Calculated properties

1. HfNbCN (P4/mmm): MS2 formation enthalpy -1.1 eV atom⁻¹
2. Zn5S4Se (I-4m2): SCAN (remark: doubtful: it includes the strain energy of another functional's geometry) formation enthalpy -0.9 eV atom⁻¹
3. tetragonal Ge2Pt2Th (P4/nmm): GGA-PBEsol formation enthalpy -1.0 eV atom⁻¹
4. tetragonal Hf3N7RuZr3 (I4mm): PET-OMAD-S (machine-learned potential) formation enthalpy -1.6 eV atom⁻¹
5. Hf2GeSiO8 (I-4): GGA-PBE (remark: doubtful: it includes the strain energy of another functional's geometry) formation enthalpy -2.9 eV atom⁻¹
6. rhombohedral Cu4MgS4Se (R3m): PW91 formation enthalpy -0.4 eV atom⁻¹
7. WGeSi (Cm): DFT-LDA formation enthalpy -0.2 eV atom⁻¹
8. orthorhombic AlKO6Zr2 (Amm2), initial space group Amm2: GGA-PBEsol formation enthalpy -2.9 eV atom⁻¹
9. HfSSe, two-dimensional (2D) nanosheet: GGA-PBE formation enthalpy -1.5 eV atom⁻¹
10. orthorhombic Au2P2Pb (Cmcm): GGA-PBEsol (remark: doubtful: it includes the strain energy of another functional's geometry) formation enthalpy -0.1 eV atom⁻¹
11. orthorhombic Cd2F6Zn (Immm): PET-MAD-S 1.6 (machine-learned potential) (remark: doubtful: it includes the strain energy of another functional's geometry) formation enthalpy -2.5 eV atom⁻¹
12. tetragonal BiNaO6Sn2 (P4mm): GGA-PBE formation enthalpy -1.4 eV atom⁻¹
13. rhombohedral ordered AlP0.5As0.5 (R3m): SevenNet-l3i5 (machine-learned potential) formation enthalpy -0.6 eV atom⁻¹
14. PdAgSn8 (C222): GGA-PBE formation enthalpy -0.1 eV atom⁻¹
15. hexagonal CaPb2 (P63/mmc): rSCAN formation enthalpy -0.4 eV atom⁻¹
16. hexagonal B2NSb (P-6m2): rev-vdW-DF2 formation enthalpy 1.6 eV atom⁻¹